DFT results

SrGe4 (P2_1/m) by r2SCAN+rVV10 => shear elastic modulus 30 GPa, E-modulus 75 GPa
K2SnO3 (Pnma) by DD-r2SCANH with spin-orbit coupling => difference between the lowest direct and fundamental band gaps (E_dir − E_g) in DD-r2SCANH 0.00 eV